Li5PS (P63/mmc) by r²SCAN => density 1.53 g/cm³, energy above competing phases 18 meV/atom, cohesive energy 3.12 eV/atom
Cd5TeSe4(10-11) slab (P3m1) by r²SCAN+rVV10 (remark: perhaps lowered by a distortion) => surface energy 0.47 J/m2
GeSiO4 (I-4) by r²SCAN => density 2.98 g/cm³, energy above competing phases 50 meV/atom, cohesive energy 5.69 eV/atom
Co2TiSc (Fm-3m), double counting: fixed, bands: pbesol, kelvin: 600 by PBEsol+DMFT at 600 K with a fixed double counting => magnetic ions' share of the states at the poorer edge of the gap by DMFT, taken as 0 if there is no gap or a wide band sets it 0.00 %
Mn7Co (Im-3m) by r²SCAN => density 6.61 g/cm³, energy above competing phases 66 meV/atom, cohesive energy 3.44 eV/atom, states at Fermi level 0.85 per eV per atom
PdAl2 (Fm-3m) by r²SCAN => magnetic moment 0.00 μB/atom
Mn3Ni5 (Cmmm), (110) surface by r²SCAN+rVV10 => surface energy 2.62 J/m2
cementite-type Pd3Si, temperature: 300, doping: 20 by r²SCAN => complexity factor with 10²⁰ electrons per cm³ at 300 K 6.8, complexity factor with 10²⁰ holes per cm³ at 300 K 3.9, two-signed Seebeck coefficient at 300 K 0.0 μV/K